## TaSi₂ (P6₂22), one C atom captured by the Ta monovacancy
r2SCAN+rVV10 on rescaled r2SCAN geometries results
remark: not checked against measurements
base-10 logarithm of the number of vacancies per host atom needed to bind half of the carbon atoms at 100 °C: -15.8
base-10 logarithm of the number of vacancies per host atom needed to bind half of the carbon atoms at 400 °C: -9.2
base-10 logarithm of the number of vacancies per host atom needed to bind half of the carbon atoms at 800 °C: -6.1